Within LDA, Fe<sub>2</sub>PtNi<sub>2</sub> (R-3m) (on the lattice of Fe2CoNi2) is found to have a density of electronic states g(E) within roughly 0.2 eV on either side of the Fermi level of 0.965 states/eV per atom, a near-E<sub>F</sub> spin polarization of -15.75 % and a maximum local spin moment of 2.391 Bohr magnetons.